Simulation summary

Sb2BiBrI2 (P21, #4), (100)-oriented surface, 8.7-Å-thick slab; GGA-PBE; VBM depth below vacuum: 5.4 eV
W3S4Se2 (Cm, #8), 2D sheet, 2 monolayers; LDA (remark: doubtful); VBM depth below vacuum: 5.0 eV
ZrSSe (P63mc), sheet, 1 layer; GGA-PBE (remark: doubtful); VBM depth below vacuum: 6.5 eV
Al6P4SbAs (Cm), (010) surface, 17.9 Å film; PBE0@PBE; VBM depth below vacuum: 5.8 eV
Ta2O5 (Cmmm, #65), (010)-oriented surface, 13.0-Å-thick slab; GGA-PBE; VBM depth below vacuum: 5.6 eV
InSe (Pnnm, #58), (001)-oriented surface, 4.1-Å-thick slab; HSE06@PBE; VBM depth below vacuum: 5.7 eV
β-Ga2O3 (C2/m, #12), (100)-oriented surface, 6.1-Å-thick slab; HSE06@PBE; VBM depth below vacuum: 8.4 eV
SnBiSbSe4, sheet; SCAN; VBM depth below vacuum: 5.7 eV
SrBaF4 (R-3m, #166), (11-20)-oriented surface, 6.4-Å-thick slab; GGA-PBE; VBM depth below vacuum: 6.2 eV
matlockite-type BaFI (P4/nmm, #129), (100)-oriented surface, 9.2-Å-thick slab; HSE06@PBE; VBM depth below vacuum: 5.8 eV
Ge5Si (P3m1, #156), (11-20)-oriented surface, 4.0 Å thick hydrogen-passivated film; GGA-PBE; VBM depth below vacuum: 5.0 eV
VTaO5 (P21/m, #11), (010)-oriented surface, 3.7-Å-thick slab; HSEsol; VBM depth below vacuum: 8.0 eV